Computed values

Ag4 As3 Sb1 Se8 in R-3m, no. 166
functional: r²SCAN+D3(BJ)
remark: doubtful: the cell and its end members may not have kept one structure
energy of mixing from SbAgSe2 and AsAgSe2 in the R-3m structure: 9.090 meV/atom